Simulation summary

Task: estimate the SevenNet-l3i5 (machine-learned potential) result for Lu substituting for Y in YNi2Zn3 in P6/mmm (1 in 6).
Answer: substitutional energy 0.07 eV

Task: estimate the SevenNet-l3i5 (machine-learned potential) result for an Al-for-Ga substitution (site 2 of 3) in In2Ga5Sb7 in No. 119 (1/10 substitution).
Answer: substitutional energy -0.10 eV

Task: estimate the mBEEF result for a Sn-for-In substitution in InGaBAs3 in No. 44 (1/5 substitution) (remark: doubtful: it includes the strain energy of another functional's geometry).
Answer: substitutional energy 1.11 eV

Q: What does DFT (PBEsol) give for a Cd-for-Au substitution in Nb3Au in No. 123 (1/8 substitution)?
A: The substitutional energy is 0.78 eV.